Calculated properties

| crystal | symmetry | system | theory | remark | result |
|---|---|---|---|---|---|
| hexagonal InGaO3(10-10) surface | P63/mmc | 8.6 Å film | DFT-PBEsol | - | surface energy 1.01 J/m2 |
| NaBH4(001) surface | P42/nmc | 5.8 Å film | PBEsol+D3(BJ) | - | surface energy 0.31 J/m2 |
| zinc-blende TiC | F-43m | N substituting for C, 6.25% N | DFT-PBEsol | - | lattice constant a 4.673 Å; mean distance from the doped site to its 4 nearest neighbours 1.997 Å; change in volume per atom -0.692 % |
| ordered Ta0.5Nb0.5Al3 | Cmmm | Zr replacing Nb, under -0.75% of biaxial strain in the (010) plane ({001} on the underlying tetragonal axes), 1 in 4 | DFT (r2SCAN) | - | substitution energy 0.10 eV |
| Ni3Al4 | C2/m | - | EAM (force field) | - | shear modulus (Hill average) 42.03 GPa; Young's modulus (Hill average) 114.2 GPa; Poisson's ratio (Hill average) 0.359; longitudinal speed of sound in a polycrystal 6.272 km/s; transverse speed of sound in a polycrystal 2.945 km/s; elastic Debye temperature 410.4 K |
| Ge2SbGaTe5 | P3m1 | - | rev-vdW-DF2 | - | energy of formation -0.12 eV/atom |
| Ga3P2N | Cmc21 | - | PW91 | doubtful: it includes the strain energy of another functional's geometry | energy of formation -0.35 eV/atom |
| In4PAsSb2 | R3m | - | DFT (r2SCAN) | doubtful | density of states within about 0.4 eV of the Fermi level 0.040 states/eV per atom |
| Fe2Ni(0001) surface | P-3m1 | 7.4 Å film | EAM (force field) | - | surface energy 1.89 J/m2 |
| CaZn2AsSb | P3m1 | neutral Sb monovacancy, 30-atom cell | DFT (r2SCAN) | - | density of states within about 0.4 eV of the Fermi level 0.109 states/eV per atom |
| ordered Sc0.5Al0.5N | P-4m2 | - | WC | - | volume 12.4 Å³/atom |
| ordered Zr0.5Ti0.5O2 | P2/c | - | rigid-ion Morse (force field) | - | volume 12.8 Å³/atom |
| PtNiAl3 | P3m1 | - | SevenNet-0 (machine-learned potential) | without LO-TO splitting | top optical phonon 314 cm-1 |
| beta-BiF3(010) surface | - | 3.6 Å film | DFT-PBEsol | - | surface energy 0.29 J/m2 |
| Na2SnWO6 | R-3 | Nb replacing W, 1 in 4 | DFT-PBE | doubtful | net spin moment of the cell 0.336 μB; largest spin moment on one atom 0.016 μB |
| BaSrNb2O6 | I4/mmm | Fe replacing Nb, 1 in 6 | DFT (LDA) | - | lattice constant a 5.653 Å; lattice constant c 8.019 Å; mean distance from the doped site to its 6 nearest neighbours 2.033 Å; change in volume per atom -0.948 % |
| zincblende TlBi(110) surface | - | 7.4 Å film | DFT-PBE | - | surface energy 0.20 J/m2 |
| PdNiGe2(100) surface | Pmn21 | 3.6 Å film | PET-OMat-S (machine-learned potential) | - | surface energy 0.92 J/m2 |
| ZrNi4Zn | F-43m | - | DFT-PBE | - | density of states within about 0.4 eV of the Fermi level 0.678 states/eV per atom |
| GeSi2N4 | Pm | neutral N monovacancy (site 3 of 8), 28-atom cell | DFT (LDA) | doubtful | net spin moment of the cell 0.497 μB; largest spin moment on one atom 0.171 μB |
| MoWSi2O8 | Immm | - | PET-OMat-S (machine-learned potential) | - | volume 10.0 Å³/atom |
| BiI3-type VBr3 | - | 2D sheet, 2 layers | DFT (r2SCAN) | - | ionization energy 6.21 eV |
| NaLiAl2Se4 | C2221 | (010) surface, 9.6 Å film | HSE06@PBE | - | electron affinity 3.02 eV |
| CaNiZnP2(100) surface | I-4m2 | 5.8 Å film | DFT (r2SCAN) | - | density of states within about 0.2 eV of the Fermi level 0.452 states/eV per atom |